| formula | space group | system | theory | remark | result |
|---|---|---|---|---|---|
| BeCd3Se2Te2 | Pmm2 | - | PET-MAD-S 1.6 (machine-learned potential) | - | arithmetic mean of the Voigt and Reuss shear moduli 18.71 GPa; aggregate Young's modulus Y (VRH) 49.58 GPa; Poisson's ratio (Voigt–Reuss–Hill average) 0.325; longitudinal acoustic velocity (polycrystalline average) 3.614 km/s; transverse sound velocity v_t of the polycrystalline aggregate 1.841 km/s; Debye temperature from elastic constants 201.0 K |
| CdPb₂ZnO₄ | Imm2 | at a pressure of 7.5 GPa | r2SCAN meta-GGA | - | lattice constant a 5.651 Å; b lattice parameter 5.748 Å; unit-cell edge length c 7.504 Å; volumetric mass density 8.940 g/cm³; average nearest-neighbour interatomic distance 2.107 Å; minimum first-shell coordination distance d_min of Pb 2.303 Å |
| Ca₂AuO₂Cl | R-3m | -2% (0001) biaxial strain | DFT (PBEsol) | - | E_strained − E_unstrained 6.267 meV/atom; average in-plane normal stress (+ tensile, − compressive) -2.630 GPa |
| Nb3Mo2Cu2 | R3m | at 4.5 GPa | AM05 | doubtful: the average over energy may be far from the value at the Fermi level itself, and can even change the other way | average DOS within approximately ±0.2 eV of the Fermi level 1.101 states/eV per atom |
| Re₂S₂SeTe | Pm | - | HSE06 hybrid DFT | - | average DOS within approximately ±0.2 eV of the Fermi level 0.244 states/eV per atom |
| Na₂SrSe₂ | P-3m1 | +2% (11-20) biaxial strain | PBEsol+D3(BJ) | - | hole effective mass (harmonic mean over directions) 0.587 m₀; E_strained − E_unstrained 4.070 meV/atom; average in-plane normal stress (+ tensile, − compressive) 1.281 GPa |
| AuSbO₂ | R-3m | - | DFT (PBEsol) | - | arithmetic mean of the Voigt and Reuss shear moduli 14.87 GPa; aggregate Young's modulus Y (VRH) 42.67 GPa; C11 128.6 GPa; C12 75.81 GPa; C13 106.4 GPa; C33 209.0 GPa |
| MnAu₇ | Fm-3m | cell parameters taken from MnRh₇ | DFT (PBEsol) | - | average nearest-neighbour interatomic distance 2.663 Å; Au-site bond length averaged over the 12 nearest neighbours 2.663 Å |